hybrid DFT (HSE06) run on alpha-quartz silicon(IV) oxide, nearest-neighbor Al_Si–Vac_O pair, lowest formation energy configuration for each q (remark: not checked against measurements) finished: lowest principal value of the elastic dipole (positive if it expands the crystal) (charge -1, Fermi level at the valence band top) = -3.0 eV, middle principal value of the elastic dipole (positive if it expands the crystal) (charge -1, Fermi level at the valence band top) = 1.6 eV, highest principal value of the elastic dipole (positive if it expands the crystal) (charge -1, Fermi level at the valence band top) = 4.2 eV
r2SCAN+rVV10 run on LaCl3(10-10) surface, reaction La(acac)* + Cl* + Hacac(g) → La(acac)2* + HCl(g) at a top La atom (originally bonded to 8 Cl), 1.96 nm² slab cell (remark: not checked against measurements) finished: reaction energy of the ligand's uptake = -0.23 eV